Simulation summary

We ran DFT (LDA) on rutile-structured TiO2 ((110) epilayer with 0% strain along both in-plane directions, space group P42/mnm, axes as in undistorted rutile, ordered a ≤ b) (remark: the same calculation in r2SCAN+rVV10 missed its lab check; r2SCAN+rVV10 missed a lab check of how strain shifts anatase's soft mode; undoped rutile TiO2 comes out much too soft) and found that its soft TO mode frequency for E ∥ a is 129 cm^-1, its soft phonon frequency for polarization along b is 129 cm^-1, its soft-mode frequency along the c axis is 123 cm^-1, its a-axis soft-mode contribution normalized to the a-axis ionic dielectric constant is 0.49, its proportion of the ionic dielectric response along b arising from the soft phonon is 0.49 and its soft-mode fraction of the ionic dielectric constant along c is 1.

When perovskite SrZrO3 with 4 Ba for Sr in 8 formula units (one quasi-random cell, stress-free, space group Pmm2, pseudocubic axes a ≤ b ≤ c) is calculated with DFT-PBEsol (remark: the same calculation in r2SCAN+rVV10 missed its lab check), the soft TO mode frequency for E ∥ a is 27 cm^-1, the soft phonon frequency for polarization along b is 68 cm^-1, the soft-mode frequency along the c axis is 62 cm^-1, the a-axis soft-mode contribution normalized to the a-axis ionic dielectric constant is 0.30, the proportion of the ionic dielectric response along b arising from the soft phonon is 0.13 and the soft-mode fraction of the ionic dielectric constant along c is 0.21.

We ran r2SCAN+rVV10 on La/Sb co-substituted rutile TiO2 (1 La and 1 Sb per 8 f.u., each replacing one Ti) (stress-free C2 cell, most stable atomic arrangement found, axes from the ideal rutile unit cell (a ≤ b)) (remark: this method missed its lab check; the rutile cell is partly reconstructed; functionals give different forms of the rutile cell; the cell is polar, so this may be a frozen ferroelectric's response; undoped rutile TiO2 comes out much too soft) and found that its soft TO mode frequency for E ∥ a is 244 cm^-1, its soft phonon frequency for polarization along b is 244 cm^-1, its soft-mode frequency along the c axis is 86 cm^-1, its a-axis soft-mode contribution normalized to the a-axis ionic dielectric constant is 0.22, its proportion of the ionic dielectric response along b arising from the soft phonon is 0.22 and its soft-mode fraction of the ionic dielectric constant along c is 0.41.

We ran DFT (LDA) on Be/Ta co-substituted rutile TiO2 (1 Be and 2 Ta per 16 f.u., each replacing one Ti) (most stable configuration found, cell and ions fully relaxed, Cm symmetry, ideal rutile axes (a ≤ b)) (remark: the same calculation in r2SCAN+rVV10 missed its lab check; the rutile cell is partly reconstructed; the rutile cell can't hold a distortion that may lower it; the cell is polar, so this may be a frozen ferroelectric's response; undoped rutile TiO2 comes out much too soft) and found that its soft TO mode frequency for E ∥ a is 70 cm^-1, its soft phonon frequency for polarization along b is 78 cm^-1, its soft-mode frequency along the c axis is 80 cm^-1, its a-axis soft-mode contribution normalized to the a-axis ionic dielectric constant is 0.16, its proportion of the ionic dielectric response along b arising from the soft phonon is 0.12 and its soft-mode fraction of the ionic dielectric constant along c is 0.31.

We ran r2SCAN+rVV10 on a cell of 16 MgO formula units in the NaCl structure with 4 Be substituting for Mg (lowest arrangement found, stress-free, space group Pmn21, pseudocubic axes a ≤ b ≤ c) (remark: this method missed its lab check) and found that its soft TO mode frequency for E ∥ a is 355 cm^-1, its soft phonon frequency for polarization along b is 355 cm^-1, its soft-mode frequency along the c axis is 335 cm^-1, its a-axis soft-mode contribution normalized to the a-axis ionic dielectric constant is 0.10, its proportion of the ionic dielectric response along b arising from the soft phonon is 0.10 and its soft-mode fraction of the ionic dielectric constant along c is 0.16.

We ran DFT (LDA) on LaScO3 crystallized in a perovskite lattice ((001) film, +2% epitaxial strain, P21/m structure, pseudocubic cell with a ≤ b) (remark: the same calculation in r2SCAN+rVV10 missed its lab check; r2SCAN+rVV10 missed a lab check of how strain shifts anatase's soft mode) and found that its soft TO mode frequency for E ∥ a is 151 cm^-1, its soft phonon frequency for polarization along b is 128 cm^-1, its soft-mode frequency along the c axis is 151 cm^-1, its a-axis soft-mode contribution normalized to the a-axis ionic dielectric constant is 0.38, its proportion of the ionic dielectric response along b arising from the soft phonon is 0.57 and its soft-mode fraction of the ionic dielectric constant along c is 0.23.

We ran DFT-PBEsol on Sr-deficient perovskite SrTiO3 with 1 Sr-site vacancy and 1 Sr-site Ti per 4 f.u. (zero-stress geometry in P1, lowest-energy atomic arrangement found, axes chosen so that apc ≤ bpc ≤ cpc) (remark: the same calculation in r2SCAN+rVV10 missed its lab check; omits the quantum motion that keeps real SrTiO3 non-polar) and found that its soft TO mode frequency for E ∥ a is 309 cm^-1, its soft phonon frequency for polarization along b is 292 cm^-1, its soft-mode frequency along the c axis is 343 cm^-1, its a-axis soft-mode contribution normalized to the a-axis ionic dielectric constant is 0.16, its proportion of the ionic dielectric response along b arising from the soft phonon is 0.23 and its soft-mode fraction of the ionic dielectric constant along c is 0.10.

We ran DFT-PBEsol on scandium- and vanadium-doped TiO2 anatase (1 Sc and 1 V in place of titanium in 8 formula units) (most stable of the configurations tested, unstressed P-42m structure, axes as in ideal anatase with a ≤ b) (remark: the same calculation in r2SCAN+rVV10 missed its lab check) and found that its soft TO mode frequency for E ∥ a is 185 cm^-1, its soft phonon frequency for polarization along b is 185 cm^-1, its soft-mode frequency along the c axis is 294 cm^-1, its a-axis soft-mode contribution normalized to the a-axis ionic dielectric constant is 0.15, its proportion of the ionic dielectric response along b arising from the soft phonon is 0.15 and its soft-mode fraction of the ionic dielectric constant along c is 0.62.

We ran DFT-PBEsol on rock-salt MgO with 1 Be for Mg in 16 formula units ((001) film clamped to the lattice of NbN, space group Cm, pseudocubic axes a ≤ b) (remark: the same calculation in r2SCAN+rVV10 missed its lab check; r2SCAN+rVV10 missed a lab check of how strain shifts anatase's soft mode) and found that its soft TO mode frequency for E ∥ a is 275 cm^-1, its soft phonon frequency for polarization along b is 275 cm^-1, its soft-mode frequency along the c axis is 474 cm^-1, its a-axis soft-mode contribution normalized to the a-axis ionic dielectric constant is 0.10, its proportion of the ionic dielectric response along b arising from the soft phonon is 0.10 and its soft-mode fraction of the ionic dielectric constant along c is 0.15.

When Mg/La co-doped SrTiO3 perovskite (1 Mg replacing Ti and 2 La replacing Sr per 8 f.u.) (zero-stress geometry in P1, lowest-energy atomic arrangement found, axes chosen so that apc ≤ bpc ≤ cpc) is calculated with r2SCAN+rVV10 (remark: this method missed its lab check; functionals disagree on how polar it is; the cell is polar, so this may be a frozen ferroelectric's response; omits the quantum motion that keeps real SrTiO3 non-polar), the soft TO mode frequency for E ∥ a is 78 cm^-1, the soft phonon frequency for polarization along b is 44 cm^-1, the soft-mode frequency along the c axis is 44 cm^-1, the a-axis soft-mode contribution normalized to the a-axis ionic dielectric constant is 0.76, the proportion of the ionic dielectric response along b arising from the soft phonon is 0.16 and the soft-mode fraction of the ionic dielectric constant along c is 0.17.

We ran DFT-PBEsol on Pb-doped rutile TiO2 with 1 Pb replacing Ti and 1 O vacancy per 12 formula units (lowest-energy configuration found, zero stress, space group Pm, axes of the ideal rutile cell with a ≤ b) (remark: the same calculation in r2SCAN+rVV10 missed its lab check; the rutile cell is partly reconstructed; the rutile cell can't hold a distortion that may lower it; the cell is polar, so this may be a frozen ferroelectric's response; undoped rutile TiO2 comes out much too soft) and found that its soft TO mode frequency for E ∥ a is 154 cm^-1, its soft phonon frequency for polarization along b is 154 cm^-1, its soft-mode frequency along the c axis is 62 cm^-1, its a-axis soft-mode contribution normalized to the a-axis ionic dielectric constant is 0.29, its proportion of the ionic dielectric response along b arising from the soft phonon is 0.29 and its soft-mode fraction of the ionic dielectric constant along c is 0.43.

We ran r2SCAN+rVV10 on In/W co-substituted rutile TiO2 (2 In and 1 W per 8 f.u., each replacing one Ti) (minimum-energy arrangement among those tried, cell and ions relaxed to zero stress, Imm2, a ≤ b along the undistorted rutile axes) (remark: this method missed its lab check; the cell is polar, so this may be a frozen ferroelectric's response; undoped rutile TiO2 comes out much too soft) and found that its soft TO mode frequency for E ∥ a is 66 cm^-1, its soft phonon frequency for polarization along b is 66 cm^-1, its soft-mode frequency along the c axis is 74 cm^-1, its a-axis soft-mode contribution normalized to the a-axis ionic dielectric constant is 0.64, its proportion of the ionic dielectric response along b arising from the soft phonon is 0.64 and its soft-mode fraction of the ionic dielectric constant along c is 0.27.

When a rutile TiO2 supercell (8 formula units) with 1 Sb substituting for Ti and 1 N for O (minimum-energy arrangement among those tried, cell and ions relaxed to zero stress, Imm2, a ≤ b along the undistorted rutile axes) is calculated with r2SCAN+rVV10 (remark: this method missed its lab check; functionals disagree on how polar it is; undoped rutile TiO2 comes out much too soft), the soft TO mode frequency for E ∥ a is 95 cm^-1, the soft phonon frequency for polarization along b is 95 cm^-1, the soft-mode frequency along the c axis is 91 cm^-1, the a-axis soft-mode contribution normalized to the a-axis ionic dielectric constant is 0.32, the proportion of the ionic dielectric response along b arising from the soft phonon is 0.32 and the soft-mode fraction of the ionic dielectric constant along c is 0.56.

When yttrium- and molybdenum-doped TiO2 anatase (2 Y and 1 Mo in place of titanium in 8 formula units) (lowest-energy configuration found, zero stress, space group P1, axes of the ideal anatase cell with a ≤ b) is calculated with r2SCAN+rVV10 (remark: this method missed its lab check; the anatase cell is partly reconstructed; the cell is polar, so this may be a frozen ferroelectric's response), the soft TO mode frequency for E ∥ a is 232 cm^-1, the soft phonon frequency for polarization along b is 64 cm^-1, the soft-mode frequency along the c axis is 154 cm^-1, the a-axis soft-mode contribution normalized to the a-axis ionic dielectric constant is 0.20, the proportion of the ionic dielectric response along b arising from the soft phonon is 0.17 and the soft-mode fraction of the ionic dielectric constant along c is 0.09.

When Zr-substituted rutile TiO2 (1 Zr_Ti per 8-f.u. cell) (film with +2% biaxial strain in the (001) plane, P1 symmetry, ideal rutile frame with a ≤ b) is calculated with DFT-PBEsol (remark: the same calculation in r2SCAN+rVV10 missed its lab check; functionals disagree on how polar it is; the cell is polar, so this may be a frozen ferroelectric's response; r2SCAN+rVV10 missed a lab check of how strain shifts anatase's soft mode; undoped rutile TiO2 comes out much too soft), the soft TO mode frequency for E ∥ a is 59 cm^-1, the soft phonon frequency for polarization along b is 43 cm^-1, the soft-mode frequency along the c axis is 88 cm^-1, the a-axis soft-mode contribution normalized to the a-axis ionic dielectric constant is 0.18, the proportion of the ionic dielectric response along b arising from the soft phonon is 0.46 and the soft-mode fraction of the ionic dielectric constant along c is 0.46.

We ran r2SCAN+rVV10 on rutile TiO2 with 4 In for Ti and 4 Sb for Ti in 8 formula units (lowest arrangement found, stress-free, space group P-421m, the ideal rutile cell's axes a ≤ b) (remark: this method missed its lab check; undoped rutile TiO2 comes out much too soft) and found that its soft TO mode frequency for E ∥ a is 110 cm^-1, its soft phonon frequency for polarization along b is 110 cm^-1, its soft-mode frequency along the c axis is 277 cm^-1, its a-axis soft-mode contribution normalized to the a-axis ionic dielectric constant is 0.14, its proportion of the ionic dielectric response along b arising from the soft phonon is 0.14 and its soft-mode fraction of the ionic dielectric constant along c is 0.16.

When a rutile TiO2 supercell (8 formula units) with 1 Al substituting for Ti and 1 F for O (lowest-energy config. found, (110) film strained to match SnO2, s.g. P1, ideal rutile axes a ≤ b) is calculated with DFT (LDA) (remark: the same calculation in r2SCAN+rVV10 missed its lab check; the cell is polar, so this may be a frozen ferroelectric's response; r2SCAN+rVV10 missed a lab check of how strain shifts anatase's soft mode; undoped rutile TiO2 comes out much too soft), the soft TO mode frequency for E ∥ a is 65 cm^-1, the soft phonon frequency for polarization along b is 65 cm^-1, the soft-mode frequency along the c axis is 65 cm^-1, the a-axis soft-mode contribution normalized to the a-axis ionic dielectric constant is 0.23, the proportion of the ionic dielectric response along b arising from the soft phonon is 0.19 and the soft-mode fraction of the ionic dielectric constant along c is 0.14.

We ran DFT-PBEsol on perovskite BaSnO3 ((001) film at +1% biaxial strain, space group Fmmm, pseudocubic axes a ≤ b) (remark: the same calculation in r2SCAN+rVV10 missed its lab check; its symmetry isn't settled; r2SCAN+rVV10 missed a lab check of how strain shifts anatase's soft mode) and found that its soft TO mode frequency for E ∥ a is 124 cm^-1, its soft phonon frequency for polarization along b is 121 cm^-1 and its soft-mode frequency along the c axis is 121 cm^-1.

When Al-doped rutile TiO2 with 2 Al replacing Ti and 1 O vacancy per 8 formula units (lowest-energy configuration found, (101) film under +1% biaxial strain, space group P1, ideal rutile axes) is calculated with DFT-PBEsol (remark: the same calculation in r2SCAN+rVV10 missed its lab check; r2SCAN+rVV10 missed a lab check of how strain shifts anatase's soft mode; undoped rutile TiO2 comes out much too soft), the soft TO mode frequency for E ∥ a is 254 cm^-1, the soft phonon frequency for polarization along b is 254 cm^-1, the soft-mode frequency along the c axis is 127 cm^-1, the a-axis soft-mode contribution normalized to the a-axis ionic dielectric constant is 0.13, the proportion of the ionic dielectric response along b arising from the soft phonon is 0.19 and the soft-mode fraction of the ionic dielectric constant along c is 0.58.

We ran DFT-PBEsol on a rutile TiO2 supercell (16 formula units) with 1 Al substituting for Ti and 1 Cl for O (most stable configuration found, cell and ions fully relaxed, Cm symmetry, ideal rutile axes (a ≤ b)) (remark: the same calculation in r2SCAN+rVV10 missed its lab check; the rutile cell can't hold a distortion that may lower it; the cell is polar, so this may be a frozen ferroelectric's response; undoped rutile TiO2 comes out much too soft) and found that its soft TO mode frequency for E ∥ a is 68 cm^-1, its soft phonon frequency for polarization along b is 68 cm^-1, its soft-mode frequency along the c axis is 44 cm^-1, its a-axis soft-mode contribution normalized to the a-axis ionic dielectric constant is 0.29, its proportion of the ionic dielectric response along b arising from the soft phonon is 0.29 and its soft-mode fraction of the ionic dielectric constant along c is 0.69.

When PbTiO3 crystallized in a perovskite lattice (epitaxial (001) film, in-plane biaxial strain of +2%, orthorhombic Amm2, pseudocubic a ≤ b) is calculated with r2SCAN+rVV10 (remark: this method missed its lab check; the cell is polar, so this may be a frozen ferroelectric's response; r2SCAN+rVV10 missed a lab check of how strain shifts anatase's soft mode), the soft TO mode frequency for E ∥ a is 45 cm^-1, the soft phonon frequency for polarization along b is 45 cm^-1, the soft-mode frequency along the c axis is 72 cm^-1, the a-axis soft-mode contribution normalized to the a-axis ionic dielectric constant is 0.90, the proportion of the ionic dielectric response along b arising from the soft phonon is 0.90 and the soft-mode fraction of the ionic dielectric constant along c is 0.74.

When SrTiO3 crystallized in a perovskite lattice ((001) film at +1% biaxial strain, space group Ima2, pseudocubic axes a ≤ b) is calculated with r2SCAN+rVV10 (remark: this method missed its lab check; the cell is polar, so this may be a frozen ferroelectric's response; r2SCAN+rVV10 missed a lab check of how strain shifts anatase's soft mode; omits the quantum motion that keeps real SrTiO3 non-polar), the soft TO mode frequency for E ∥ a is 33 cm^-1, the soft phonon frequency for polarization along b is 33 cm^-1, the soft-mode frequency along the c axis is 53 cm^-1, the a-axis soft-mode contribution normalized to the a-axis ionic dielectric constant is 0.32, the proportion of the ionic dielectric response along b arising from the soft phonon is 0.33 and the soft-mode fraction of the ionic dielectric constant along c is 0.12.

We ran DFT-PBEsol on B-doped rutile TiO2 with 2 B replacing Ti and 1 O vacancy per 12 formula units (stress-free P1 cell, most stable atomic arrangement found, axes from the ideal rutile unit cell (a ≤ b)) (remark: the same calculation in r2SCAN+rVV10 missed its lab check; the rutile cell is partly reconstructed; the rutile cell can't hold a distortion that may lower it; the cell is polar, so this may be a frozen ferroelectric's response; undoped rutile TiO2 comes out much too soft) and found that its soft TO mode frequency for E ∥ a is 125 cm^-1, its soft phonon frequency for polarization along b is 81 cm^-1, its soft-mode frequency along the c axis is 94 cm^-1, its a-axis soft-mode contribution normalized to the a-axis ionic dielectric constant is 0.15, its proportion of the ionic dielectric response along b arising from the soft phonon is 0.28 and its soft-mode fraction of the ionic dielectric constant along c is 0.16.

We ran r2SCAN+rVV10 on Ga-doped rutile TiO2 with 2 Ga replacing Ti and 1 O vacancy per 8 formula units (lowest-energy configuration found, (110) film under +2% biaxial strain, space group P1, ideal rutile axes with a ≤ b) (remark: this method missed its lab check; for one orientation of the dopants; the cell is polar, so this may be a frozen ferroelectric's response; r2SCAN+rVV10 missed a lab check of how strain shifts anatase's soft mode; undoped rutile TiO2 comes out much too soft) and found that its soft TO mode frequency for E ∥ a is 109 cm^-1, its soft phonon frequency for polarization along b is 87 cm^-1, its soft-mode frequency along the c axis is 87 cm^-1, its a-axis soft-mode contribution normalized to the a-axis ionic dielectric constant is 0.17, its proportion of the ionic dielectric response along b arising from the soft phonon is 0.17 and its soft-mode fraction of the ionic dielectric constant along c is 0.26.

We ran DFT (LDA) on GdScO3 crystallized in a perovskite lattice ((001) film, -3% epitaxial strain, P21/m structure, pseudocubic cell with a ≤ b) (remark: the same calculation in r2SCAN+rVV10 missed its lab check; r2SCAN+rVV10 missed a lab check of how strain shifts anatase's soft mode) and found that its soft TO mode frequency for E ∥ a is 180 cm^-1, its soft phonon frequency for polarization along b is 73 cm^-1, its soft-mode frequency along the c axis is 88 cm^-1, its a-axis soft-mode contribution normalized to the a-axis ionic dielectric constant is 0.16, its proportion of the ionic dielectric response along b arising from the soft phonon is 0.28 and its soft-mode fraction of the ionic dielectric constant along c is 0.21.

When La/Ta co-substituted rutile TiO2 (1 La and 1 Ta per 16 f.u., each replacing one Ti) (stress-free P1 cell, most stable atomic arrangement found, axes from the ideal rutile unit cell (a ≤ b)) is calculated with r2SCAN+rVV10 (remark: this method missed its lab check; the rutile cell is partly reconstructed; the rutile cell can't hold a distortion that may lower it; the cell is polar, so this may be a frozen ferroelectric's response; undoped rutile TiO2 comes out much too soft), the soft TO mode frequency for E ∥ a is 96 cm^-1, the soft phonon frequency for polarization along b is 96 cm^-1, the soft-mode frequency along the c axis is 66 cm^-1, the a-axis soft-mode contribution normalized to the a-axis ionic dielectric constant is 0.12, the proportion of the ionic dielectric response along b arising from the soft phonon is 0.21 and the soft-mode fraction of the ionic dielectric constant along c is 0.20.

We ran DFT (LDA) on an anatase TiO2/ZrO2 (001) superlattice (3 and 1 cation planes in turn, stress-free, space group P21, the ideal anatase cell's axes a ≤ b) (remark: the same calculation in r2SCAN+rVV10 missed its lab check; the cell is polar, so this may be a frozen ferroelectric's response) and found that its soft TO mode frequency for E ∥ a is 64 cm^-1, its soft phonon frequency for polarization along b is 64 cm^-1, its soft-mode frequency along the c axis is 341 cm^-1, its a-axis soft-mode contribution normalized to the a-axis ionic dielectric constant is 0.13, its proportion of the ionic dielectric response along b arising from the soft phonon is 0.13 and its soft-mode fraction of the ionic dielectric constant along c is 0.30.

We ran DFT-PBEsol on CaZrO3 crystallized in a perovskite lattice ((111)-oriented film under +2% biaxial strain, space group P21/c, pseudocubic setting with a ≤ b ≤ c) (remark: the same calculation in r2SCAN+rVV10 missed its lab check; r2SCAN+rVV10 missed a lab check of how strain shifts anatase's soft mode) and found that its soft TO mode frequency for E ∥ a is 167 cm^-1, its soft phonon frequency for polarization along b is 167 cm^-1, its soft-mode frequency along the c axis is 80 cm^-1, its a-axis soft-mode contribution normalized to the a-axis ionic dielectric constant is 0.14, its proportion of the ionic dielectric response along b arising from the soft phonon is 0.14 and its soft-mode fraction of the ionic dielectric constant along c is 0.68.

We ran DFT (LDA) on lutetium- and tantalum-doped TiO2 anatase (1 Lu and 1 Ta in place of titanium in 8 formula units) (most stable of the configurations tested, unstressed P-4 structure, axes as in ideal anatase with a ≤ b) (remark: the same calculation in r2SCAN+rVV10 missed its lab check; functionals disagree on whether it's polar) and found that its soft TO mode frequency for E ∥ a is 33 cm^-1, its soft phonon frequency for polarization along b is 33 cm^-1, its soft-mode frequency along the c axis is 327 cm^-1, its a-axis soft-mode contribution normalized to the a-axis ionic dielectric constant is 0.65, its proportion of the ionic dielectric response along b arising from the soft phonon is 0.65 and its soft-mode fraction of the ionic dielectric constant along c is 0.36.

We ran DFT-PBEsol on dysprosium- and tantalum-doped TiO2 anatase (1 Dy and 1 Ta in place of titanium in 8 formula units) (lowest-energy configuration found, zero stress, space group P1, axes of the ideal anatase cell with a ≤ b) (remark: the same calculation in r2SCAN+rVV10 missed its lab check; functionals disagree on whether it's polar; the cell is polar, so this may be a frozen ferroelectric's response) and found that its soft TO mode frequency for E ∥ a is 126 cm^-1, its soft phonon frequency for polarization along b is 124 cm^-1, its soft-mode frequency along the c axis is 263 cm^-1, its a-axis soft-mode contribution normalized to the a-axis ionic dielectric constant is 0.21, its proportion of the ionic dielectric response along b arising from the soft phonon is 0.21 and its soft-mode fraction of the ionic dielectric constant along c is 0.20.

When Zr-substituted perovskite CaTiO3 (6 Zr on Ti sites per 8 formula units) (one quasirandom arrangement, vanishing stress tensor, sp. gr. P21, pseudocubic directions labeled so that a ≤ b ≤ c) is calculated with DFT (LDA) (remark: the same calculation in r2SCAN+rVV10 missed its lab check; the cell is polar, so this may be a frozen ferroelectric's response), the soft TO mode frequency for E ∥ a is 197 cm^-1, the soft phonon frequency for polarization along b is 121 cm^-1, the soft-mode frequency along the c axis is 72 cm^-1, the a-axis soft-mode contribution normalized to the a-axis ionic dielectric constant is 0.30, the proportion of the ionic dielectric response along b arising from the soft phonon is 0.10 and the soft-mode fraction of the ionic dielectric constant along c is 0.14.

We ran r2SCAN+rVV10 on perovskite BaTiO3 with 2 Ga for Ti and 1 O vacancy in 8 formula units (lowest arrangement found, stress-free, space group P4mm, pseudocubic axes a ≤ b ≤ c) (remark: this method missed its lab check; the cell is polar, so this may be a frozen ferroelectric's response) and found that its soft TO mode frequency for E ∥ a is 45 cm^-1, its soft phonon frequency for polarization along b is 45 cm^-1, its soft-mode frequency along the c axis is 163 cm^-1, its a-axis soft-mode contribution normalized to the a-axis ionic dielectric constant is 0.96, its proportion of the ionic dielectric response along b arising from the soft phonon is 0.96 and its soft-mode fraction of the ionic dielectric constant along c is 0.27.